Calculated properties

crystal & symmetry & functional & total magnetic moment per atom [Bohr magnetons per atom] \\
\hline
Cr$_{2}$PbO$_{8}$ & P$\bar{3}$m1, trigonal & r2SCAN+rVV10 & 0.00 \\
GaAuZr & P$\bar{6}$m2, hexagonal & DFT (PBE) & 0.00 \\
Li2Fe5O8 & C2/m & r2SCAN meta-GGA & 0.27 \\
MnSr$_{3}$Te$_{4}$ & R$\bar{3}$m, rhombohedral & r2SCAN+rVV10 & 0.00 \\
AgNaO$_{2}$ & Cmme, orthorhombic & r2SCAN meta-GGA & 0.00 \\
Zn$_{7}$Mg$_{3}$Te$_{10}$ & P$\bar{4}$m2, tetragonal & r2SCAN meta-GGA & 0.00 \\
rhombohedral arsenic & - & DFT (PBE) & 0.00 \\
ZnKP & P6$_{3}$/mmc, hexagonal & LAK & 0.00 \\